DFT results

Calculations on ordered Zr₀.₂Ti₀.₈Be in P4/mmm, No. 123 with r²SCAN yield a modulus of elasticity in shear of 80 GPa and an elastic modulus of 198 GPa.
With LDA, we obtain for CaNiGa4 in Cmcm a modulus of elasticity in shear of 49 GPa and an elastic modulus of 122 GPa.
Calculations on Mg₂V₂O₇ in C2/c, No. 15 with r²SCAN yield a modulus of elasticity in shear of 35 GPa and an elastic modulus of 88 GPa.
Calculations on Ti₃AlB₄ in Pmmm, No. 47 with r2SCAN+rVV10 yield a modulus of elasticity in shear of 188 GPa and an elastic modulus of 432 GPa.
Calculations on Cu₂ZnGeTeS₃ in Cm, No. 8 with r²SCAN yield a modulus of elasticity in shear of 33 GPa and an elastic modulus of 86 GPa.
Calculations on LaMn₆Ge₆ in Cmmm, No. 65 with r²SCAN yield a modulus of elasticity in shear of 55 GPa and an elastic modulus of 131 GPa.
Calculations on Al₃₅SiAs₃₆ in P3̄m1, No. 164 with PBEsol yield a modulus of elasticity in shear of 40 GPa and an elastic modulus of 104 GPa.
With r2SCAN+rVV10, we obtain for AlSb₂Te₂Cl₄ in P1̄, No. 2 a modulus of elasticity in shear of 6 GPa and an elastic modulus of 16 GPa.